r2SCAN ΔSCF on r2SCAN+rVV10 geometries run on pristine Cu(111), surface Cu atom (bonded to 9 Cu, and to Cl of the adsorbate; 0.1 Å above the adsorbate-free surface's top heavy atom) beside intact adsorbed HfCp2Cl2, at a coverage of 1.14/nm² (remark: its lab check passed, but had no case like this) finished: copper 2p3/2 electron binding energy below the Fermi level after calibration against a single experimental peak = 932.56 eV, XPS chemical shift of Cu 2p3/2 from the substrate component = -0.25 eV, Cu 2p3/2 core-level shift excluding final-state screening, relative to the same line of the substrate = -0.32 eV, final-state relaxation term in BE(Cu 2p3/2) − BE(substrate Cu 2p3/2) = 0.07 eV